DFT results

The (010) facet of Al4P3As in Cm (9.8-Å-thick slab) was studied in r²SCAN, where its mean distance to the nearest neighbour equals 2.349 Å, its distance between the film's outermost nuclei equals 8.393 Å and its shortest distance between two atoms equals 2.305 Å.
The (010) facet of InSb in Pmmn (9.0-Å-thick slab) was studied in PBE, where its mean distance to the nearest neighbour equals 3.029 Å, its distance between the film's outermost nuclei equals 6.039 Å and its shortest distance between two atoms equals 2.991 Å.
Within PBE, the (11-20) surface of pilsenite (Bi4Te3) in R-3m (6.7 Å film) is found to have a mean distance to the nearest neighbour of 3.048 Å, a distance between the film's outermost nuclei of 4.530 Å and a shortest distance between two atoms of 3.004 Å.
An isolated sheet of PbBr2 in Pnma (layer count 1) was studied in rev-vdW-DF2, where its mean distance to the nearest neighbour equals 3.053 Å, its height between the outermost atoms equals 3.411 Å and its lattice constant a equals 4.386 Å.
Within PBEsol, the (010) facet of TiIrSi2 in P2_1/m (8.0-Å-thick slab) is found to have a mean distance to the nearest neighbour of 2.407 Å, a distance between the film's outermost nuclei of 6.377 Å and a shortest distance between two atoms of 2.311 Å.
The (11-20) facet of Sn2CGe in R3m (3.9-Å-thick slab) was studied in PBEsol, where its mean distance to the nearest neighbour equals 2.214 Å, its distance between the film's outermost nuclei equals 3.257 Å and its shortest distance between two atoms equals 2.063 Å.
Within PBEsol, a thin film exposing the (110) face of InN (around 11 angstroms thick, outermost indium swapped out for gallium) is found to have a mean distance to the nearest neighbour of 2.035 Å, a height between the outermost atoms of 8.398 Å and a distance from a replaced site to the nearest atom of the rest of the film of 1.924 Å.
The (010) facet of VMnB2 in Amm2 (6.0-Å-thick slab) was studied in PBEsol, where its mean distance to the nearest neighbour equals 1.935 Å, its distance between the film's outermost nuclei equals 4.373 Å and its shortest distance between two atoms equals 1.711 Å.
Within PBE, the (11-20) facet of ZnSiN2 in R-3m (7.1-Å-thick slab) (remark: doubtful: the cell's symmetry or starting geometry may have kept it from a lower structure) is found to have a mean distance to the nearest neighbour of 1.915 Å, a distance between the film's outermost nuclei of 5.876 Å and a shortest distance between two atoms of 1.823 Å.
An isolated sheet of CuClBr in Cm (2-layer) was studied in PBE+D3(BJ), where its mean distance to the nearest neighbour equals 2.332 Å, its height between the outermost atoms equals 8.580 Å and its mean spacing of the layers equals 5.712 Å.
The (010) facet of WMoSi4 in P2_1/m (9.1-Å-thick slab) was studied in PBE, where its mean distance to the nearest neighbour equals 2.540 Å, its distance between the film's outermost nuclei equals 6.916 Å and its shortest distance between two atoms equals 2.513 Å.
Within rev-vdW-DF2, a sheet of WSTe in P-3m1 (3 layers) is found to have a mean distance to the nearest neighbour of 2.537 Å, a height between the outermost atoms of 16.78 Å and a mean spacing of the layers of 6.686 Å.
Within PBEsol, the (110) facet of MnCoAl2 in P4/mmm (4.0-Å-thick slab) is found to have a mean distance to the nearest neighbour of 2.451 Å, a distance between the film's outermost nuclei of 2.184 Å and a shortest distance between two atoms of 2.409 Å.
Within rev-vdW-DF2, a sheet of GeSb2SeTe3 in R3m (2 layers) is found to have a mean distance to the nearest neighbour of 2.929 Å, a height between the outermost atoms of 24.47 Å and a mean spacing of the layers of 13.66 Å.
Within r²SCAN, the (100) surface of TiNiGe2 in Pmn21 (7.7 Å film) is found to have a mean distance to the nearest neighbour of 2.456 Å, a distance between the film's outermost nuclei of 6.128 Å and a shortest distance between two atoms of 2.335 Å.
Within PBEsol, the (11-20) facet of Al2O3 in R-3 (9.6-Å-thick slab) is found to have a mean distance to the nearest neighbour of 1.814 Å, a distance between the film's outermost nuclei of 9.085 Å and a shortest distance between two atoms of 1.709 Å.
Within PBEsol, the (100) facet of Sc2O3 in C2/m (22.6-Å-thick slab) is found to have a mean distance to the nearest neighbour of 2.029 Å, a distance between the film's outermost nuclei of 21.14 Å and a shortest distance between two atoms of 1.985 Å.
Within PBEsol, the (0001) surface of TaGe2 in P6222 (13.5 Å film) is found to have a mean distance to the nearest neighbour of 2.611 Å, a distance between the film's outermost nuclei of 11.64 Å and a shortest distance between two atoms of 2.549 Å.
Within PBEsol, the (100) surface of V2RuCoGe2 in Pmn21 (9.4 Å film) is found to have a mean distance to the nearest neighbour of 2.326 Å, a distance between the film's outermost nuclei of 9.358 Å and a shortest distance between two atoms of 2.199 Å.
The (110) surface of K2MgMnF6 in C2/m (9.3 Å film) was studied in PBE, where its mean distance to the nearest neighbour equals 2.118 Å, its distance between the film's outermost nuclei equals 8.944 Å and its shortest distance between two atoms equals 1.911 Å.
The (11-20) surface of GeSi3C3Sn in P3m1 (6.7 Å film) was studied in PBEsol, where its mean distance to the nearest neighbour equals 1.942 Å, its distance between the film's outermost nuclei equals 6.657 Å and its shortest distance between two atoms equals 1.787 Å.
The (110) facet of B2 BeCo (7.3-Å-thick slab) was studied in PBE, where its mean distance to the nearest neighbour equals 2.237 Å, its distance between the film's outermost nuclei equals 5.619 Å and its shortest distance between two atoms equals 2.231 Å.
Within rev-vdW-DF2, an isolated sheet of Ge2NBr in Pmn2_1 (2-layer) is found to have a mean distance to the nearest neighbour of 2.177 Å, a height between the outermost atoms of 18.66 Å and a mean spacing of the layers of 10.69 Å.
Within PBEsol, the (110) surface of YPbPS in P4/mmm (8.6 Å film) is found to have a mean distance to the nearest neighbour of 2.797 Å, a distance between the film's outermost nuclei of 5.920 Å and a shortest distance between two atoms of 2.680 Å.